DFT results

[rSCAN] Zn3Pb2SiCl18, two-dimensional crystal (remark: doubtful: it includes the strain energy of another functional's geometry): energy of mixing from ZnPbCl6 and ZnSiCl6 as such sheets = 0.445 meV/atom
[PET-MAD-S 1.6+D3(BJ) (machine-learned potential)] Zn3PbSi2Cl18, two-dimensional crystal (remark: doubtful: the cell and its end members may not have kept one structure): energy of mixing from ZnPbCl6 and ZnSiCl6 as such sheets = 1.712 meV/atom